Calculated properties

Compound	Space group	System	Theory	Remark	Result
Ta2O5 (tantalum oxide)	Cmmm, orthorhombic	ε_[100] = +3%, uniaxial	GGA-PBE	doubtful	m_e* 0.41 m_e
In3MnNi2O9 (indium manganese nickel oxide)	Cmcm, orthorhombic	-	PBE+U	-	net magnetic moment μ 0.40 μB/atom
TaSbO5	I4mm, tetragonal	-	r²SCAN	doubtful: it includes the strain energy of another functional's geometry	ΔH_f -2.08 eV per atom
Pt3Zn3SnSb (platinum zinc tin antimonide)	Pmm2, orthorhombic	(100) biaxial strain, ε = +1.5%	PET-MAD-S 1.6 (machine-learned potential)	doubtful: it relaxed to a cell whose proportions differ from the given one's by over 8%	average volume per atom 17.3 Å3/atom
GeSiCSn	Pmm2, orthorhombic	-	PET-OMat-S (machine-learned potential)	-	ΔH_f 0.41 eV per atom
Mg6S5Te	P3m1, trigonal	-	GGA-PBEsol	-	θ_D^el 294.4 K
Ti-Ta-Nb-Ru compound TiTaNbRu9	P4mm, tetragonal	-	GGA-PBE	-	average volume per atom 14.6 Å3/atom
CoNiSi (cobalt nickel silicide)	Pnma, orthorhombic	-	GGA-PBE	-	average volume per atom 10.8 Å3/atom